{"formula": "Nb3B4", "sg": "Immm", "case": "r2SCAN structure, axes a < b < c", "xc": "LAK", "ballistic conductance per unit area across the (001) plane [×10¹⁵ S/m²]": 0.613, "ballistic conductance per unit area across the (100) plane [×10¹⁵ S/m²]": 0.806, "ballistic conductance per unit area across the (010) plane [×10¹⁵ S/m²]": 0.712, "ballistic conductance per unit area across the (110) plane [×10¹⁵ S/m²]": 0.723, "ballistic conductance per unit area across the (101) plane [×10¹⁵ S/m²]": 0.799, "ballistic conductance per unit area across the (011) plane [×10¹⁵ S/m²]": 0.707}
{"formula": "HfCuSi2", "sg": "P4/nmm", "case": "r2SCAN structure", "xc": "LAK", "ballistic conductance per unit area across the (001) plane [×10¹⁵ S/m²]": 0.408, "ballistic conductance per unit area across the (100) plane [×10¹⁵ S/m²]": 0.569, "ballistic conductance per unit area across the (110) plane [×10¹⁵ S/m²]": 0.525, "ballistic conductance per unit area across the (101) plane [×10¹⁵ S/m²]": 0.557, "ballistic conductance per unit area across the (111) plane [×10¹⁵ S/m²]": 0.526}
{"formula": "Li4Ba3Bi4", "sg": "Immm", "case": "r2SCAN structure, axes a < b < c", "xc": "DFT (r2SCAN)", "remark": "without dispersion, so weakly bound layers or chains may lie too far apart", "ballistic conductance per unit area across the (001) plane [×10¹⁵ S/m²]": 0.0172, "ballistic conductance per unit area across the (100) plane [×10¹⁵ S/m²]": 0.0514, "ballistic conductance per unit area across the (010) plane [×10¹⁵ S/m²]": 0.0874, "ballistic conductance per unit area across the (110) plane [×10¹⁵ S/m²]": 0.0675, "ballistic conductance per unit area across the (101) plane [×10¹⁵ S/m²]": 0.0501, "ballistic conductance per unit area across the (011) plane [×10¹⁵ S/m²]": 0.0807}
{"formula": "CaAu2Ge2", "sg": "I4/mmm", "case": "r2SCAN structure", "xc": "DFT (r2SCAN)", "ballistic conductance per unit area across the (001) plane [×10¹⁵ S/m²]": 0.637, "ballistic conductance per unit area across the (100) plane [×10¹⁵ S/m²]": 0.471, "ballistic conductance per unit area across the (110) plane [×10¹⁵ S/m²]": 0.457, "ballistic conductance per unit area across the (101) plane [×10¹⁵ S/m²]": 0.496, "ballistic conductance per unit area across the (111) plane [×10¹⁵ S/m²]": 0.476}
{"formula": "A15 Mo3Ir", "xc": "LAK", "remark": "not checked against measurements; the lattice has imaginary phonons at 295 K in one or more functionals", "ballistic conductance per unit area across the (001) plane [×10¹⁵ S/m²]": 0.687, "ballistic conductance per unit area across the (110) plane [×10¹⁵ S/m²]": 0.747, "ballistic conductance per unit area across the (111) plane [×10¹⁵ S/m²]": 0.779, "orientation-averaged ballistic conductance per unit area [×10¹⁵ S/m²]": 0.744}
{"formula": "RhSi", "sg": "Pnma", "case": "r2SCAN structure, axes b < a < c", "xc": "LAK", "ballistic conductance per unit area across the (111) plane [×10¹⁵ S/m²]": 0.311}
{"formula": "ScNiGe", "sg": "Pnma", "case": "r2SCAN structure, axes b < a < c", "xc": "hybrid DFT (HSE06)", "ballistic conductance per unit area across the (001) plane [×10¹⁵ S/m²]": 0.310, "ballistic conductance per unit area across the (100) plane [×10¹⁵ S/m²]": 0.419, "ballistic conductance per unit area across the (010) plane [×10¹⁵ S/m²]": 0.610, "ballistic conductance per unit area across the (110) plane [×10¹⁵ S/m²]": 0.552, "ballistic conductance per unit area across the (101) plane [×10¹⁵ S/m²]": 0.386, "ballistic conductance per unit area across the (011) plane [×10¹⁵ S/m²]": 0.555}
{"formula": "BaCu6As2", "sg": "P4/mmm", "case": "r2SCAN structure", "xc": "DFT (r2SCAN)", "ballistic conductance per unit area across the (001) plane [×10¹⁵ S/m²]": 0.318, "ballistic conductance per unit area across the (100) plane [×10¹⁵ S/m²]": 0.434, "ballistic conductance per unit area across the (110) plane [×10¹⁵ S/m²]": 0.485, "ballistic conductance per unit area across the (101) plane [×10¹⁵ S/m²]": 0.445, "ballistic conductance per unit area across the (111) plane [×10¹⁵ S/m²]": 0.482}
{"formula": "SrNiSn3", "sg": "I4mm", "case": "r2SCAN structure", "xc": "hybrid DFT (HSE06)", "ballistic conductance per unit area across the (001) plane [×10¹⁵ S/m²]": 0.311, "ballistic conductance per unit area across the (100) plane [×10¹⁵ S/m²]": 0.397, "ballistic conductance per unit area across the (110) plane [×10¹⁵ S/m²]": 0.397, "ballistic conductance per unit area across the (101) plane [×10¹⁵ S/m²]": 0.394, "ballistic conductance per unit area across the (111) plane [×10¹⁵ S/m²]": 0.397}
{"formula": "Ni3Sn", "sg": "Pmmn", "case": "r2SCAN structure, axes a < c < b", "xc": "LAK", "ballistic conductance per unit area across the (111) plane [×10¹⁵ S/m²]": 0.743}
{"formula": "CsCl-type LuCd", "case": "r2SCAN structure", "xc": "DFT (PBEsol)", "ballistic conductance per unit area across the (001) plane [×10¹⁵ S/m²]": 0.587, "ballistic conductance per unit area across the (110) plane [×10¹⁵ S/m²]": 0.664, "ballistic conductance per unit area across the (111) plane [×10¹⁵ S/m²]": 0.681}
{"formula": "CsCl-type HfOs", "case": "r2SCAN structure", "xc": "hybrid DFT (HSE06)", "ballistic conductance per unit area across the (001) plane [×10¹⁵ S/m²]": 0.204, "ballistic conductance per unit area across the (110) plane [×10¹⁵ S/m²]": 0.208, "ballistic conductance per unit area across the (111) plane [×10¹⁵ S/m²]": 0.209}
{"formula": "ScRu6P4", "sg": "P-6m2", "case": "r2SCAN structure", "xc": "DFT (PBEsol)", "ballistic conductance per unit area across the (0001) plane [×10¹⁵ S/m²]": 0.596, "ballistic conductance per unit area across the (10-10) plane [×10¹⁵ S/m²]": 0.247, "ballistic conductance per unit area across the (11-20) plane [×10¹⁵ S/m²]": 0.247, "ballistic conductance per unit area across the (10-11) plane [×10¹⁵ S/m²]": 0.520}
{"formula": "YPb3", "sg": "Pm-3m", "case": "r2SCAN structure", "xc": "hybrid DFT (HSE06)", "ballistic conductance per unit area across the (001) plane [×10¹⁵ S/m²]": 0.760, "ballistic conductance per unit area across the (110) plane [×10¹⁵ S/m²]": 0.736, "ballistic conductance per unit area across the (111) plane [×10¹⁵ S/m²]": 0.736}
{"formula": "RuSn2", "sg": "I4/mcm", "case": "r2SCAN structure", "xc": "DFT (PBEsol)", "ballistic conductance per unit area across the (001) plane [×10¹⁵ S/m²]": 0.612, "ballistic conductance per unit area across the (100) plane [×10¹⁵ S/m²]": 0.761, "ballistic conductance per unit area across the (110) plane [×10¹⁵ S/m²]": 0.714, "ballistic conductance per unit area across the (101) plane [×10¹⁵ S/m²]": 0.683, "ballistic conductance per unit area across the (111) plane [×10¹⁵ S/m²]": 0.684}
{"formula": "NbPtGe", "sg": "Pnma", "case": "r2SCAN structure, axes b < a < c", "xc": "DFT (r2SCAN)", "ballistic conductance per unit area across the (001) plane [×10¹⁵ S/m²]": 0.394, "ballistic conductance per unit area across the (100) plane [×10¹⁵ S/m²]": 0.366, "ballistic conductance per unit area across the (010) plane [×10¹⁵ S/m²]": 0.362, "ballistic conductance per unit area across the (110) plane [×10¹⁵ S/m²]": 0.357, "ballistic conductance per unit area across the (101) plane [×10¹⁵ S/m²]": 0.380, "ballistic conductance per unit area across the (011) plane [×10¹⁵ S/m²]": 0.359}
{"formula": "YRu2Si2", "sg": "I4/mmm", "xc": "r²SCAN with spin–orbit coupling", "remark": "not checked against measurements", "ballistic conductance per unit area across the (001) plane [×10¹⁵ S/m²]": 0.666, "ballistic conductance per unit area across the (100) plane [×10¹⁵ S/m²]": 0.510, "ballistic conductance per unit area across the (110) plane [×10¹⁵ S/m²]": 0.486, "ballistic conductance per unit area across the (101) plane [×10¹⁵ S/m²]": 0.541, "ballistic conductance per unit area across the (111) plane [×10¹⁵ S/m²]": 0.491, "orientation-averaged ballistic conductance per unit area [×10¹⁵ S/m²]": 0.559}
{"formula": "body-centered cubic Li", "case": "r2SCAN structure", "xc": "DFT (PBEsol)", "ballistic conductance per unit area across the (001) plane [×10¹⁵ S/m²]": 0.775, "ballistic conductance per unit area across the (110) plane [×10¹⁵ S/m²]": 0.769, "ballistic conductance per unit area across the (111) plane [×10¹⁵ S/m²]": 0.794}
{"formula": "YCd3", "sg": "Cmcm", "case": "r2SCAN structure, axes c < a < b", "xc": "DFT (r2SCAN)", "ballistic conductance per unit area across the (001) plane [×10¹⁵ S/m²]": 0.559, "ballistic conductance per unit area across the (100) plane [×10¹⁵ S/m²]": 0.409, "ballistic conductance per unit area across the (010) plane [×10¹⁵ S/m²]": 0.429, "ballistic conductance per unit area across the (110) plane [×10¹⁵ S/m²]": 0.416, "ballistic conductance per unit area across the (101) plane [×10¹⁵ S/m²]": 0.526, "ballistic conductance per unit area across the (011) plane [×10¹⁵ S/m²]": 0.548}
{"formula": "KGa", "sg": "Pnma", "case": "r2SCAN structure, axes b < c < a", "xc": "DFT (r2SCAN)", "ballistic conductance per unit area across the (001) plane [×10¹⁵ S/m²]": 0.0447, "ballistic conductance per unit area across the (100) plane [×10¹⁵ S/m²]": 0.0390, "ballistic conductance per unit area across the (010) plane [×10¹⁵ S/m²]": 0.273, "ballistic conductance per unit area across the (110) plane [×10¹⁵ S/m²]": 0.250, "ballistic conductance per unit area across the (101) plane [×10¹⁵ S/m²]": 0.0456, "ballistic conductance per unit area across the (011) plane [×10¹⁵ S/m²]": 0.225}
{"formula": "cubic Laves phase TaCr2", "case": "r2SCAN structure", "xc": "hybrid DFT (HSE06)", "ballistic conductance per unit area across the (001) plane [×10¹⁵ S/m²]": 0.687, "ballistic conductance per unit area across the (110) plane [×10¹⁵ S/m²]": 0.704, "ballistic conductance per unit area across the (111) plane [×10¹⁵ S/m²]": 0.710}
{"formula": "L10 TiGa", "case": "r2SCAN structure", "xc": "DFT (r2SCAN)", "ballistic conductance per unit area across the (001) plane [×10¹⁵ S/m²]": 0.613, "ballistic conductance per unit area across the (100) plane [×10¹⁵ S/m²]": 0.764, "ballistic conductance per unit area across the (110) plane [×10¹⁵ S/m²]": 0.830, "ballistic conductance per unit area across the (101) plane [×10¹⁵ S/m²]": 0.745, "ballistic conductance per unit area across the (111) plane [×10¹⁵ S/m²]": 0.816}
{"formula": "HfCuGe2", "sg": "P4/nmm", "case": "r2SCAN structure", "xc": "DFT (PBEsol)", "ballistic conductance per unit area across the (001) plane [×10¹⁵ S/m²]": 0.415, "ballistic conductance per unit area across the (100) plane [×10¹⁵ S/m²]": 0.602, "ballistic conductance per unit area across the (110) plane [×10¹⁵ S/m²]": 0.551, "ballistic conductance per unit area across the (101) plane [×10¹⁵ S/m²]": 0.584, "ballistic conductance per unit area across the (111) plane [×10¹⁵ S/m²]": 0.549}
{"formula": "LuPtP", "sg": "P-6m2", "case": "r2SCAN structure", "xc": "hybrid DFT (HSE06)", "remark": "the lattice has imaginary phonons at 295 K in one or more functionals", "ballistic conductance per unit area across the (0001) plane [×10¹⁵ S/m²]": 0.451, "ballistic conductance per unit area across the (10-10) plane [×10¹⁵ S/m²]": 0.397, "ballistic conductance per unit area across the (11-20) plane [×10¹⁵ S/m²]": 0.395, "ballistic conductance per unit area across the (10-11) plane [×10¹⁵ S/m²]": 0.468}
{"formula": "LuAlSi", "sg": "Cmcm", "case": "r2SCAN structure, axes a < c < b", "xc": "DFT (PBEsol)", "ballistic conductance per unit area across the (001) plane [×10¹⁵ S/m²]": 0.376, "ballistic conductance per unit area across the (100) plane [×10¹⁵ S/m²]": 0.532, "ballistic conductance per unit area across the (010) plane [×10¹⁵ S/m²]": 0.295, "ballistic conductance per unit area across the (110) plane [×10¹⁵ S/m²]": 0.504, "ballistic conductance per unit area across the (101) plane [×10¹⁵ S/m²]": 0.474, "ballistic conductance per unit area across the (011) plane [×10¹⁵ S/m²]": 0.369}
{"formula": "hexagonal Laves phase MoBe2", "case": "r2SCAN structure", "xc": "DFT (r2SCAN)", "ballistic conductance per unit area across the (0001) plane [×10¹⁵ S/m²]": 0.589, "ballistic conductance per unit area across the (10-10) plane [×10¹⁵ S/m²]": 0.433, "ballistic conductance per unit area across the (11-20) plane [×10¹⁵ S/m²]": 0.441, "ballistic conductance per unit area across the (10-11) plane [×10¹⁵ S/m²]": 0.471}
{"formula": "Ni3Sn-type ZrNi3", "case": "r2SCAN structure", "xc": "LAK", "ballistic conductance per unit area across the (0001) plane [×10¹⁵ S/m²]": 0.296, "ballistic conductance per unit area across the (10-10) plane [×10¹⁵ S/m²]": 0.148, "ballistic conductance per unit area across the (11-20) plane [×10¹⁵ S/m²]": 0.148, "ballistic conductance per unit area across the (10-11) plane [×10¹⁵ S/m²]": 0.235}
{"formula": "C15 Al2Ca", "sg": "Fd-3m", "case": "r2SCAN structure", "xc": "LAK", "ballistic conductance per unit area across the (001) plane [×10¹⁵ S/m²]": 0.649, "ballistic conductance per unit area across the (110) plane [×10¹⁵ S/m²]": 0.642, "ballistic conductance per unit area across the (111) plane [×10¹⁵ S/m²]": 0.598}
{"formula": "Zr5Sb4", "sg": "P63/mcm", "case": "r2SCAN structure", "xc": "DFT (r2SCAN)", "ballistic conductance per unit area across the (0001) plane [×10¹⁵ S/m²]": 0.501, "ballistic conductance per unit area across the (10-10) plane [×10¹⁵ S/m²]": 0.313, "ballistic conductance per unit area across the (11-20) plane [×10¹⁵ S/m²]": 0.317, "ballistic conductance per unit area across the (10-11) plane [×10¹⁵ S/m²]": 0.456}
{"formula": "hexagonal close-packed Pb", "case": "r2SCAN structure", "xc": "r²SCAN with spin–orbit coupling", "ballistic conductance per unit area across the (0001) plane [×10¹⁵ S/m²]": 0.772, "ballistic conductance per unit area across the (10-10) plane [×10¹⁵ S/m²]": 0.786, "ballistic conductance per unit area across the (11-20) plane [×10¹⁵ S/m²]": 0.762, "ballistic conductance per unit area across the (10-11) plane [×10¹⁵ S/m²]": 0.829}
{"formula": "skutterudite RhP3", "case": "r2SCAN structure", "xc": "LAK", "remark": "its Fermi surface is small, so slight doping could change this greatly", "ballistic conductance per unit area across the (001) plane [×10¹⁵ S/m²]": 0.0164, "ballistic conductance per unit area across the (110) plane [×10¹⁵ S/m²]": 0.0162, "ballistic conductance per unit area across the (111) plane [×10¹⁵ S/m²]": 0.0163}
{"formula": "Ca2MgPd2", "sg": "Immm", "xc": "TASK", "remark": "not checked against measurements", "ballistic conductance per unit area across the (001) plane [×10¹⁵ S/m²]": 0.424, "ballistic conductance per unit area across the (100) plane [×10¹⁵ S/m²]": 0.533, "ballistic conductance per unit area across the (010) plane [×10¹⁵ S/m²]": 0.548, "ballistic conductance per unit area across the (110) plane [×10¹⁵ S/m²]": 0.562, "ballistic conductance per unit area across the (101) plane [×10¹⁵ S/m²]": 0.549, "ballistic conductance per unit area across the (011) plane [×10¹⁵ S/m²]": 0.529}